Simulation summary

When asymmetric Σ23 high-angle grain boundary of bcc Mo, (5 -14 3)/(-5 -13 6), 40.5°, hosting an C interstitial (site 2 of 82, sorted from most to least stable with an ML potential, 0.66 solute atoms nm⁻²) is calculated with r²SCAN, the closest C-Mo approach is 2.14 angstrom, the QTAIM (Bader) atomic charge of the C solute is -1.50 e and the V_Voronoi(C solute) is 10.1 Å^3.